Simulation summary

PBEsol on HSE06 geometries run on amorphous SiO₂ with an amorphous Al₂O₃ overlayer, O vacancy with added H (charge +1; 1.1 Å into the amorphous Al2O3 from the interface; nearest its centre are H at 0.0 Å, Al at 1.7 Å and Al at 1.9 Å) in a stack (remark: atoms' shifts narrowly missed their lab check; one small model of the interface) finished: defect-induced O 1s core-level binding energy shift (initial-state approximation, single atom at 2.7 Å from the defect centre, lower-valued of 2 groups there) = 0.67 eV, initial-state contribution to the defect-induced O 1s binding-energy shift ΔEB of an individual atom 2.7 Å from the defect center (algebraically higher of 2 distinct shifts at that distance) = 0.89 eV, defect-induced O 1s core-level binding energy shift (initial-state approximation, single atom at 2.8 Å from the defect centre, lower-valued of 2 groups there) = 0.59 eV, initial-state contribution to the defect-induced O 1s binding-energy shift ΔEB of an individual atom 2.8 Å from the defect center (algebraically higher of 2 distinct shifts at that distance) = 0.93 eV, defect-induced O 1s core-level binding energy shift (initial-state approximation, single atom at 2.9 Å from the defect centre, lower-valued of 2 groups there) = 0.53 eV, initial-state contribution to the defect-induced O 1s binding-energy shift ΔEB of an individual atom 2.9 Å from the defect center (algebraically higher of 2 distinct shifts at that distance) = 0.75 eV
PBEsol on HSE06 geometries run on amorphous InGa₃Zn₂O₈ with an amorphous HfO₂ overlayer, O vacancy with 2 N in place of 2 O beside it (charge 0; 0.2 Å into the amorphous InGa3Zn2O8 from the interface; nearest its centre are N at 1.2 Å, Ga at 1.2 Å and Hf at 1.8 Å) in a stack (remark: atoms' shifts narrowly missed their lab check; one small model of the interface; includes a wider rearrangement of the stack; atoms move off their sites) finished: O 1s ΔBE due to the defect (initial state, single atom, r = 4.6 Å from the defect centre) = -0.31 eV
PBEsol on HSE06 geometries run on amorphous Al₂O₃ with an amorphous ZrO₂ overlayer, O vacancy (charge 0; 3.0 Å into the amorphous Al2O3 from the interface; nearest its centre are Al at 1.6 Å, Al at 1.8 Å and Al at 2.1 Å) in a stack (remark: atoms' shifts narrowly missed their lab check; one small model of the interface) finished: O 1s ΔBE due to the defect (initial state, single atom, r = 2.7 Å from the defect centre) = -0.05 eV, defect-induced O 1s core-level binding energy shift (initial-state approximation, single atom at 2.8 Å from the defect centre, lower-valued of 2 groups there) = -0.27 eV, initial-state contribution to the defect-induced O 1s binding-energy shift ΔEB of an individual atom 2.8 Å from the defect center (algebraically higher of 2 distinct shifts at that distance) = 0.15 eV, Al 2p ΔBE due to the defect (initial state, single atom, r = 2.9 Å from the defect centre) = -0.02 eV, O 1s ΔBE due to the defect (initial state, single atom, r = 2.9 Å from the defect centre) = -0.12 eV, Al 2p ΔBE due to the defect (initial state, single atom, r = 3.0 Å from the defect centre) = -0.11 eV
PBEsol on HSE06+D3(BJ) geometries run on 1L MoS₂ covered by amorphous HfO₂, Cl on S's site with added H (charge +2; 0.6 Å into the monolayer MoS2 from the interface; nearest its centre are Cl at 1.5 Å, H at 1.5 Å and O at 1.9 Å) in a stack (remark: atoms' shifts narrowly missed their lab check; one small model of the interface) finished: O 1s ΔBE due to the defect (initial state, single atom, r = 1.9 Å from the defect centre) = 1.73 eV, S 2p ΔBE due to the defect (initial state, single atom, r = 2.2 Å from the defect centre) = 0.64 eV, Mo 3d ΔBE due to the defect (initial state, single atom, r = 2.7 Å from the defect centre) = 0.69 eV, S 2p ΔBE due to the defect (initial state, single atom, r = 2.8 Å from the defect centre) = 0.46 eV, S 2p ΔBE due to the defect (initial state, single atom, r = 3.1 Å from the defect centre) = 0.45 eV, Hf 4f ΔBE due to the defect (initial state, single atom, r = 3.2 Å from the defect centre) = 0.55 eV
PBEsol on HSE06 geometries run on Hf₀.₅Zr₀.₅O₂ (orthorhombic, (100) orientation) on SiO₂ (amorphous), interstitial H (charge +1; 1.0 Å into the amorphous SiO2 from the interface; nearest its centre are H at 0.0 Å, O at 1.0 Å and O at 2.1 Å) in a stack (remark: atoms' shifts narrowly missed their lab check; one small model of the interface; the alloy is an ordered stand-in) finished: O 1s ΔBE due to the defect (initial state, single atom, r = 1.0 Å from the defect centre) = 0.88 eV, O 1s ΔBE due to the defect (initial state, single atom, r = 2.1 Å from the defect centre) = 0.25 eV, Si 2p ΔBE due to the defect (initial state, single atom, r = 2.5 Å from the defect centre) = 0.44 eV, O 1s ΔBE due to the defect (initial state, single atom, r = 2.7 Å from the defect centre) = 0.46 eV, O 1s ΔBE due to the defect (initial state, single atom, r = 2.8 Å from the defect centre) = 0.21 eV, Zr 3d ΔBE due to the defect (initial state, single atom, r = 2.9 Å from the defect centre) = 0.27 eV
PBEsol on HSE06 geometries run on amorphous Al2O3 on bixbyite In2O3(001), O vacancy (charge 0; 0.1 Å into the amorphous Al2O3 from the interface; nearest its centre are In at 1.7 Å, Al at 1.9 Å and O at 2.0 Å) in a stack (remark: atoms' shifts narrowly missed their lab check; one small model of the interface; includes a wider rearrangement of the stack) finished: O 1s ΔBE due to the defect (initial state, single atom, r = 2.7 Å from the defect centre) = 0.27 eV, Al 2p ΔBE due to the defect (initial state, single atom, r = 2.8 Å from the defect centre) = -0.67 eV, defect-induced ΔEB(O 1s) (initial state, one atom 3.1 Å from the defect center, 3rd highest of 3 distinct values there) = -0.50 eV, initial-state O 1s core-level shift (CLS) in binding energy due to the defect for a single atom at 3.1 Å from its centre (2nd highest in value of 3 inequivalent sites there) = -0.33 eV, initial-state O 1s BE shift due to the defect for the atom with the highest of 3 distinct values 3.1 Å from its center = 0.03 eV, O 1s ΔBE due to the defect (initial state, single atom, r = 3.2 Å from the defect centre) = 0.12 eV
PBEsol on HSE06 geometries run on HfO₂ (orthorhombic, (100) orientation) on SiO₂ (amorphous), interstitial H (charge +1; 1.4 Å into the amorphous SiO2 from the interface; nearest its centre are H at 0.0 Å, O at 1.0 Å and O at 2.1 Å) in a stack (remark: atoms' shifts narrowly missed their lab check; one small model of the interface) finished: O 1s ΔBE due to the defect (initial state, single atom, r = 1.0 Å from the defect centre) = 2.52 eV, O 1s ΔBE due to the defect (initial state, single atom, r = 2.1 Å from the defect centre) = 0.76 eV, Si 2p ΔBE due to the defect (initial state, single atom, r = 2.3 Å from the defect centre) = 1.13 eV, O 1s ΔBE due to the defect (initial state, single atom, r = 2.6 Å from the defect centre) = 0.48 eV, O 1s ΔBE due to the defect (initial state, single atom, r = 2.7 Å from the defect centre) = 0.38 eV, O 1s ΔBE due to the defect (initial state, single atom, r = 2.8 Å from the defect centre) = 0.28 eV
PBEsol on HSE06 geometries run on simulation model 2 of a non-crystalline SiO₂ layer over non-crystalline InGaZnO₄, O vacancy with added N (charge +5; 2.8 Å into the amorphous InGaZnO4 from the interface; nearest its centre are N at 0.0 Å, O at 1.2 Å and O at 1.2 Å) in a stack (remark: atoms' shifts narrowly missed their lab check; one small model of the interface; includes a wider rearrangement of the stack; an unsure alignment; atoms move off their sites; the defect has rebonded away from its first site) finished: initial-state contribution to the defect-induced O 1s binding-energy shift ΔEB of an individual atom 2.8 Å from the defect center (algebraically higher of 2 distinct shifts at that distance) = 1.25 eV, O 1s ΔBE due to the defect (initial state, single atom, r = 2.9 Å from the defect centre) = 1.06 eV, defect-induced O 1s core-level binding energy shift (initial-state approximation, single atom at 3.0 Å from the defect centre, lower-valued of 2 groups there) = 0.08 eV, initial-state contribution to the defect-induced O 1s binding-energy shift ΔEB of an individual atom 3.0 Å from the defect center (algebraically higher of 2 distinct shifts at that distance) = 1.29 eV, Ga 2p ΔBE due to the defect (initial state, single atom, r = 3.1 Å from the defect centre) = 0.83 eV, O 1s ΔBE due to the defect (initial state, single atom, r = 3.3 Å from the defect centre) = 0.52 eV
PBEsol on HSE06 geometries run on 4H-SiC slab with SiO₂-covered polar surfaces, O vacancy (charge 0; 4.3 Å into the amorphous SiO2 from the interface at the C face (000-1) of 4H-SiC; nearest its centre are Si at 1.3 Å, Si at 1.3 Å and O at 2.3 Å) in a stack (remark: atoms' shifts narrowly missed their lab check; one small model of the interface) finished: initial-state ΔBE(O 1s) due to the defect (avg. of 2 atoms, lower ΔBE of 2 site types 2.6 Å from defect center) = -0.07 eV, initial-state contribution to the defect-induced O 1s binding-energy shift ΔEB of an individual atom 2.6 Å from the defect center (algebraically higher of 2 distinct shifts at that distance) = 0.23 eV, O 1s ΔBE due to the defect (initial state, single atom, r = 3.2 Å from the defect centre) = 0.07 eV, initial-state ΔBE(Si 2p) due to the defect (avg. of 2 atoms, lower ΔBE of 2 site types 3.5 Å from defect center) = -0.03 eV, initial-state contribution to the defect-induced Si 2p binding-energy shift ΔEB of an individual atom 3.5 Å from the defect center (algebraically higher of 2 distinct shifts at that distance) = 0.09 eV, O 1s ΔBE due to the defect (initial state, single atom, r = 3.7 Å from the defect centre) = -0.11 eV
PBEsol on HSE06 geometries run on amorphous HfO2 on amorphous In3GaZn2O8, O vacancy (charge +2; 5.5 Å into the amorphous HfO2 from the interface; nearest its centre are O at 1.3 Å, Hf at 2.1 Å and Hf at 2.2 Å) in a stack (remark: atoms' shifts narrowly missed their lab check; one small model of the interface; includes a wider rearrangement of the stack; atoms move off their sites) finished: O 1s ΔBE due to the defect (initial state, single atom, r = 1.3 Å from the defect centre) = 0.89 eV, Hf 4f ΔBE due to the defect (initial state, single atom, r = 2.1 Å from the defect centre) = 0.29 eV, Hf 4f ΔBE due to the defect (initial state, single atom, r = 2.2 Å from the defect centre) = 0.56 eV, O 1s ΔBE due to the defect (initial state, single atom, r = 2.3 Å from the defect centre) = 0.35 eV, O 1s ΔBE due to the defect (initial state, single atom, r = 2.5 Å from the defect centre) = 0.40 eV, Hf 4f ΔBE due to the defect (initial state, single atom, r = 2.7 Å from the defect centre) = 0.17 eV
PBEsol on HSE06 geometries run on SiO₂/Si(111) (model 2), O dangling bond (backed by one Si) (charge -1; 0.8 Å into the amorphous SiO2 from the interface; nearest its centre are O at 0.0 Å, Si at 1.5 Å and O at 3.0 Å) in a stack (remark: atoms' shifts narrowly missed their lab check; one small model of the interface) finished: O 1s ΔBE due to the defect (initial state, single atom, r = 0.0 Å from the defect centre) = -2.77 eV, Si 2p ΔBE due to the defect (initial state, single atom, r = 1.5 Å from the defect centre) = -1.44 eV, O 1s ΔBE due to the defect (initial state, single atom, r = 3.0 Å from the defect centre) = -0.94 eV, Si 2p ΔBE due to the defect (initial state, single atom, r = 3.3 Å from the defect centre) = -0.56 eV, O 1s ΔBE due to the defect (initial state, single atom, r = 3.3 Å from the defect centre) = -0.58 eV, average initial-state Si 2p BE shift due to the defect for 3 atoms 3.4 Å from its center = -0.52 eV
PBEsol on HSE06 geometries run on (001)Si/HfO₂ structure, Si dangling bond (backed by three Si) (charge 0; spin moment 1 μB; 0.7 Å into the Si from the interface; nearest its centre are Si at 0.0 Å, Si at 2.3 Å and Si at 2.3 Å) in a stack (remark: atoms' shifts narrowly missed their lab check; one small model of the interface) finished: O 1s ΔBE due to the defect (initial state, single atom, r = 4.1 Å from the defect centre) = -0.01 eV, Si 2p ΔBE due to the defect (initial state, single atom, r = 4.1 Å from the defect centre) = 0.01 eV
PBEsol on r²SCAN geometries run on TiN(001)/monoclinic ZrO₂(010)/TiN(001) capacitor, Al on N's site (2.4 Å into the monoclinic ZrO2(010) from the electrode's outer plane; nearest its centre are Al at 0.0 Å, O at 1.8 Å and O at 1.9 Å) in a stack (remark: atoms' shifts narrowly missed their lab check; one small model of the interface; the stack has a lower, rebuilt form; includes a wider rearrangement of the stack; atoms move off their sites; the stack's own moments are left out) finished: O 1s ΔBE due to the defect (initial state, single atom, r = 1.8 Å from the defect centre) = -0.51 eV, defect-induced ΔEB(O 1s) (initial state, one atom 1.9 Å from the defect center, 3rd highest of 3 distinct values there) = 0.53 eV, initial-state O 1s core-level shift (CLS) in binding energy due to the defect for a single atom at 1.9 Å from its centre (2nd highest in value of 3 inequivalent sites there) = 0.61 eV, initial-state O 1s BE shift due to the defect for the atom with the highest of 3 distinct values 1.9 Å from its center = 0.67 eV, O 1s ΔBE due to the defect (initial state, single atom, r = 2.0 Å from the defect centre) = 0.09 eV, defect-induced Zr 3d core-level binding energy shift (initial-state approximation, single atom at 2.9 Å from the defect centre, lower-valued of 2 groups there) = -0.60 eV
PBEsol on r²SCAN geometries run on metal-insulator-metal stack (amorphous SiO₂, Mo(110) electrodes, O excess of 1.8 atoms/nm²), C on O's site (1.4 Å outside the electrode's outer plane; nearest its centre are C at 0.0 Å, Si at 1.8 Å and Mo at 2.1 Å) in a stack (remark: atoms' shifts narrowly missed their lab check; one small model of the interface; the stack has a lower, rebuilt form) finished: O 1s ΔBE due to the defect (initial state, single atom, r = 3.1 Å from the defect centre) = -0.32 eV, Mo 3d ΔBE due to the defect (initial state, single atom, r = 3.3 Å from the defect centre) = 0.09 eV, Si 2p ΔBE due to the defect (initial state, single atom, r = 3.3 Å from the defect centre) = -0.14 eV, Mo 3d ΔBE due to the defect (initial state, single atom, r = 3.6 Å from the defect centre) = 0.02 eV, Si 2p ΔBE due to the defect (initial state, single atom, r = 3.6 Å from the defect centre) = -0.30 eV, O 1s ΔBE due to the defect (initial state, single atom, r = 3.7 Å from the defect centre) = -0.23 eV
PBEsol on HSE06 geometries run on Al2O3 on Ge(001), Ge dangling bond (backed by three Ge) (charge +1; 0.3 Å into the Ge from the interface; nearest its centre are Ge at 0.0 Å, O at 1.8 Å and Ge at 2.5 Å) in a stack (remark: atoms' shifts narrowly missed their lab check; one small model of the interface; includes a wider rearrangement of the stack) finished: defect-induced O 1s core-level binding energy shift (initial-state approximation, single atom at 3.3 Å from the defect centre, lower-valued of 2 groups there) = 0.23 eV, initial-state contribution to the defect-induced O 1s binding-energy shift ΔEB of an individual atom 3.3 Å from the defect center (algebraically higher of 2 distinct shifts at that distance) = 0.48 eV, Al 2p ΔBE due to the defect (initial state, single atom, r = 3.4 Å from the defect centre) = 1.11 eV, defect-induced Ge 2p core-level binding energy shift (initial-state approximation, single atom at 3.8 Å from the defect centre, lower-valued of 2 groups there) = 0.25 eV, initial-state contribution to the defect-induced Ge 2p binding-energy shift ΔEB of an individual atom 3.8 Å from the defect center (algebraically higher of 2 distinct shifts at that distance) = 0.31 eV, O 1s ΔBE due to the defect (initial state, single atom, r = 3.8 Å from the defect centre) = 0.44 eV
PBEsol on HSE06 geometries run on amorphous ZrO2 on amorphous SiO2, interstitial H (charge +1; 0.9 Å into the amorphous ZrO2 from the interface; nearest its centre are H at 0.0 Å, O at 1.0 Å and O at 2.5 Å) in a stack (remark: atoms' shifts narrowly missed their lab check; one small model of the interface; includes a wider rearrangement of the stack) finished: O 1s ΔBE due to the defect (initial state, single atom, r = 1.0 Å from the defect centre) = 0.87 eV, O 1s ΔBE due to the defect (initial state, single atom, r = 2.5 Å from the defect centre) = 0.19 eV, defect-induced Zr 3d core-level binding energy shift (initial-state approximation, single atom at 2.8 Å from the defect centre, lower-valued of 2 groups there) = 0.10 eV, initial-state contribution to the defect-induced Zr 3d binding-energy shift ΔEB of an individual atom 2.8 Å from the defect center (algebraically higher of 2 distinct shifts at that distance) = 0.29 eV, O 1s ΔBE due to the defect (initial state, single atom, r = 2.9 Å from the defect centre) = 0.14 eV, average initial-state O 1s BE shift due to the defect for 2 atoms 3.1 Å from its center = 0.21 eV
PBEsol on HSE06 geometries run on (001)Si/Al₂O₃ structure, O vacancy (charge +2; 4.3 Å into the amorphous Al2O3 from the interface; nearest its centre are O at 1.4 Å, Al at 1.9 Å and Al at 2.0 Å) in a stack (remark: atoms' shifts narrowly missed their lab check; one small model of the interface; includes a wider rearrangement of the stack; an unsure alignment) finished: initial-state contribution to the defect-induced O 1s binding-energy shift ΔEB of an individual atom 3.1 Å from the defect center (algebraically higher of 2 distinct shifts at that distance) = 0.76 eV, defect-induced O 1s core-level binding energy shift (initial-state approximation, single atom at 3.2 Å from the defect centre, lower-valued of 2 groups there) = 0.12 eV, initial-state contribution to the defect-induced O 1s binding-energy shift ΔEB of an individual atom 3.2 Å from the defect center (algebraically higher of 2 distinct shifts at that distance) = 0.62 eV, O 1s ΔBE due to the defect (initial state, single atom, r = 3.5 Å from the defect centre) = 0.39 eV, Al 2p ΔBE due to the defect (initial state, single atom, r = 3.6 Å from the defect centre) = 0.28 eV
PBEsol on HSE06 geometries run on HfO₂/SiO₂ gate stack on Si(001), O vacancy (charge 0; 4.5 Å into the amorphous HfO2 from the SiO2/HfO2 interface nearest the channel's upper face; nearest its centre are Hf at 1.8 Å, Hf at 1.9 Å and O at 2.2 Å) in a stack (remark: atoms' shifts narrowly missed their lab check; one small model of the interface) finished: initial-state contribution to the defect-induced O 1s binding-energy shift ΔEB of an individual atom 2.8 Å from the defect center (algebraically higher of 2 distinct shifts at that distance) = 0.03 eV, O 1s ΔBE due to the defect (initial state, single atom, r = 2.9 Å from the defect centre) = 0.08 eV, O 1s ΔBE due to the defect (initial state, single atom, r = 3.1 Å from the defect centre) = 0.05 eV, O 1s ΔBE due to the defect (initial state, single atom, r = 3.2 Å from the defect centre) = -0.17 eV, O 1s ΔBE due to the defect (initial state, single atom, r = 3.6 Å from the defect centre) = -0.03 eV, O 1s ΔBE due to the defect (initial state, single atom, r = 3.7 Å from the defect centre) = -0.22 eV
PBEsol on HSE06 geometries run on nitrided Ge(001)/GeO₂ stack, Ge dangling bond (backed by three Ge) (charge 0; spin moment 1 μB; 0.9 Å into the Ge from the interface; nearest its centre are Ge at 0.0 Å, Ge at 2.5 Å and Ge at 2.5 Å) in a stack (remark: atoms' shifts narrowly missed their lab check; one small model of the interface) finished: O 1s ΔBE due to the defect (initial state, single atom, r = 3.7 Å from the defect centre) = 0.00 eV, N 1s ΔBE due to the defect (initial state, single atom, r = 3.7 Å from the defect centre) = -0.07 eV, average initial-state Ge 2p BE shift due to the defect for 2 atoms 3.8 Å from its center = -0.03 eV, Ge 2p ΔBE due to the defect (initial state, single atom, r = 3.9 Å from the defect centre) = -0.04 eV, average initial-state Ge 2p BE shift due to the defect for 2 atoms 4.0 Å from its center = -0.04 eV, average initial-state Ge 2p BE shift due to the defect for 2 atoms 4.1 Å from its center = -0.02 eV
PBEsol on r²SCAN geometries run on W(110)/m-HfO₂(010)/W(110) stack with 5.6 extra O atoms per nm², O vacancy (1.8 Å into the monoclinic HfO2(010) from the electrode's outer plane; nearest its centre are W at 2.0 Å, Hf at 2.0 Å and Hf at 2.2 Å) in a stack (remark: atoms' shifts narrowly missed their lab check; one small model of the interface) finished: O 1s ΔBE due to the defect (initial state, single atom, r = 3.4 Å from the defect centre) = -0.74 eV, O 1s ΔBE due to the defect (initial state, single atom, r = 3.6 Å from the defect centre) = -0.30 eV, W 4f ΔBE due to the defect (initial state, single atom, r = 3.7 Å from the defect centre) = -0.08 eV, O 1s ΔBE due to the defect (initial state, single atom, r = 3.7 Å from the defect centre) = 0.00 eV, Hf 4f ΔBE due to the defect (initial state, single atom, r = 3.8 Å from the defect centre) = -0.08 eV
PBEsol on HSE06 geometries run on amorphous Al2O3 on amorphous In3GaZn2O8, O vacancy (charge +2; 5.2 Å into the amorphous Al2O3 from the interface; nearest its centre are O at 1.6 Å, Al at 2.0 Å and Al at 2.1 Å) in a stack (remark: atoms' shifts narrowly missed their lab check; one small model of the interface; includes a wider rearrangement of the stack) finished: O 1s ΔBE due to the defect (initial state, single atom, r = 1.6 Å from the defect centre) = 0.80 eV, Al 2p ΔBE due to the defect (initial state, single atom, r = 2.0 Å from the defect centre) = 0.47 eV, defect-induced Al 2p core-level binding energy shift (initial-state approximation, single atom at 2.1 Å from the defect centre, lower-valued of 2 groups there) = 0.63 eV, initial-state contribution to the defect-induced Al 2p binding-energy shift ΔEB of an individual atom 2.1 Å from the defect center (algebraically higher of 2 distinct shifts at that distance) = 0.73 eV, O 1s ΔBE due to the defect (initial state, single atom, r = 2.1 Å from the defect centre) = 1.10 eV, O 1s ΔBE due to the defect (initial state, single atom, r = 2.2 Å from the defect centre) = 1.09 eV